Calculated properties

Formula & Method & Remark & Result \\
\hline
Cu(111) (Fm-3m) on Sb2Te3(0001) (R-3m) & r2SCAN+rVV10 & this method failed a lab check: work of separation & work of separation 1.11 J m⁻² \\
V3Sn(100) (Pm-3n) on NdS(100) (Fm-3m), coincidence cell 2 & r2SCAN+rVV10 & - & work of separation 1.78 J m⁻²; shortest nearest-neighbour distance across the interface 2.32 Å; work function difference (V3Sn minus NdS) 1.37 eV \\
Ba2ZnO3(001) (C2/c) on La2Si2O7(001) (P2_1/c) & r2SCAN+rVV10 & - & work of separation 1.08 J m⁻²; shortest nearest-neighbour distance across the interface 2.12 Å; interfacial dipole shift -0.821 eV \\
Er2O2Se(0001) (P-3m1) on CuGaSe2(101) (I-42d) & r2SCAN+rVV10 & - & work of separation 0.640 J m⁻²; shortest nearest-neighbour distance across the interface 1.86 Å; interfacial dipole shift -1.14 eV \\
Hf(10-10) (P6_3/mmc) on BN(110) (F-43m) & r2SCAN+rVV10 & this method failed a lab check: work of separation & work of separation 2.62 J m⁻² \\
Mg(10-11) (P6_3/mmc) on GeAsSe(001) (Pnna), coincidence cell 2 & r2SCAN+rVV10 & this method failed a lab check: work of separation & work of separation 1.07 J m⁻² \\
Im-3m V(100) on P-6m2 TaN(10-10) & r2SCAN+rVV10 & - & work of separation 4.88 J m⁻²; shortest nearest-neighbour distance across the interface 1.90 Å; work function difference (V minus TaN) -1.40 eV \\
BaMgF4(010) (Cmc2_1) on LaSeF(10-12) (P6_3/mmc) & r2SCAN+rVV10 & - & work of separation 1.19 J m⁻²; shortest nearest-neighbour distance across the interface 2.41 Å; interfacial dipole shift 0.439 eV \\
AlInAs2(100) (P-4m2) [zincblende (110)] on CuGaSe2(101) (I-42d) & r2SCAN+rVV10 & - & work of separation 0.886 J m⁻²; shortest nearest-neighbour distance across the interface 2.29 Å; interfacial dipole shift -0.0214 eV \\
SrMg2As2(10-11) (P-3m1) on PbBrF(001) (P4/nmm) & r2SCAN+rVV10 & - & work of separation 0.400 J m⁻²; shortest nearest-neighbour distance across the interface 2.66 Å; interfacial dipole shift -0.630 eV \\
Pnma LaFeO3(100) on F-43m BeTe(110) & r2SCAN+rVV10 & - & work of separation 1.71 J m⁻²; shortest nearest-neighbour distance across the interface 1.55 Å; interfacial dipole shift -1.70 eV \\
LaOBr(001)/Pt(001) interface & r2SCAN+rVV10 & this method failed a lab check: a work of adhesion's change between two substrates & work of separation 0.600 J m⁻²; Wad (capped at 2γ_metal) 0.598 J m⁻²; angle of contact 140 deg \\
Fm-3m ScSb(100) on P63/mmc AgAlO2(10-10) & r2SCAN+rVV10 & this method failed a lab check: work of separation & work of separation 1.02 J m⁻² \\
Y2SiO5(−111)/Rh(111) interface & r2SCAN+rVV10 & this method failed a lab check: a work of adhesion's change between two substrates & work of separation 1.30 J m⁻²; Wad (capped at 2γ_metal) 1.30 J m⁻²; angle of contact 121 deg \\
Mg(0001) (P6_3/mmc) on Hf3Al3C5(0001) (P6_3/mmc) & r2SCAN+rVV10 & - & work of separation 1.92 J m⁻²; shortest nearest-neighbour distance across the interface 2.80 Å; work function difference (Mg minus Hf3Al3C5) 0.607 eV \\
Imm2 Cu2SnTe3(010) on Fm-3m TiC(100) & r2SCAN+rVV10 & - & work of separation 1.03 J m⁻²; shortest nearest-neighbour distance across the interface 1.97 Å; work function difference (Cu2SnTe3 minus TiC) -0.0995 eV \\
P42/mnm IrO2(100) on Pn-3m SiC2N4(110), fit 2 & r2SCAN+rVV10 & this method failed a lab check: work of separation & work of separation 0.608 J m⁻² \\
Fm-3m TiN(100) on I4/mmm K2UO4(001) & r2SCAN+rVV10 & this method failed a lab check: work of separation & work of separation 0.769 J m⁻² \\
MnTe(10-10) (P6_3/mmc) on CdS(10-10) (P6_3mc) & r2SCAN+rVV10 & - & work of separation 0.678 J m⁻²; shortest nearest-neighbour distance across the interface 2.50 Å; interfacial dipole shift 0.228 eV \\
Ba3MgNb2O9(11-20) (P-3m1) on HfO2(110) (Fm-3m) & r2SCAN+rVV10 & - & work of separation 1.64 J m⁻²; shortest nearest-neighbour distance across the interface 1.99 Å; interfacial dipole shift 0.447 eV \\
Pm-3m ZrRh3(111) on Pm-3m TaIr3(111) & r2SCAN+rVV10 & - & work of separation 6.03 J m⁻²; shortest nearest-neighbour distance across the interface 2.69 Å; work function difference (ZrRh3 minus TaIr3) -0.889 eV \\
RuAl2(001) (Fddd) on BaO2H2(10-1) (P2_1/c) & r2SCAN+rVV10 & - & work of separation 1.24 J m⁻²; shortest nearest-neighbour distance across the interface 1.64 Å; interfacial dipole shift 3.12 eV \\
Fm-3m BaF2(111) on P63/mmc Li3P(10-10) & r2SCAN+rVV10 & - & work of separation 0.760 J m⁻²; shortest nearest-neighbour distance across the interface 1.77 Å; interfacial dipole shift -0.0726 eV \\
YSe(100) (Fm-3m) on PtSi(011) (Pnma) & r2SCAN+rVV10 & - & work of separation 1.90 J m⁻²; shortest nearest-neighbour distance across the interface 2.72 Å; work function difference (YSe minus PtSi) -2.29 eV \\
Fm-3m Cu(100) on Pna21 ZnGeN2(010) & r2SCAN+rVV10 & this method failed a lab check: work of separation & work of separation 1.98 J m⁻² \\
BaTe3(100) (P-42_1m) on Ba3Nb2O8(01-12) (R-3m) & r2SCAN+rVV10 & - & work of separation 0.702 J m⁻²; shortest nearest-neighbour distance across the interface 2.50 Å; interfacial dipole shift 0.809 eV \\
Zr(10-11) (P6_3/mmc) on YInO3(10-10) (P6_3cm) & r2SCAN+rVV10 & this method failed a lab check: work of separation & work of separation 3.62 J m⁻² \\
MgGeAs2(110) (I-42d) on AlGaAs2(100) (P-4m2) [zincblende (110)] & r2SCAN+rVV10 & - & work of separation 1.73 J m⁻²; shortest nearest-neighbour distance across the interface 2.41 Å; interfacial dipole shift -0.191 eV \\
NbP(101) (I4_1md) on CoSn2(101) (I4/mcm) & r2SCAN+rVV10 & - & work of separation 2.15 J m⁻²; shortest nearest-neighbour distance across the interface 2.17 Å; work function difference (NbP minus CoSn2) 0.143 eV \\
Ni2Ge(100) (Pnma) on Dy(10-10) (P6_3/mmc) & r2SCAN+rVV10 & - & work of separation 3.28 J m⁻²; shortest nearest-neighbour distance across the interface 2.45 Å; work function difference (Ni2Ge minus Dy) 1.38 eV \\
P63/mmc MoTe2(0001) on Pm-3m CsPbBr3(100) & r2SCAN+rVV10 & - & work of separation 0.303 J m⁻²; shortest nearest-neighbour distance across the interface 3.64 Å; interfacial dipole shift -0.163 eV \\
Re(10-11) (P6_3/mmc) on ZnGeP2(110) (I-42d) & r2SCAN+rVV10 & this method failed a lab check: work of separation & work of separation 3.74 J m⁻² \\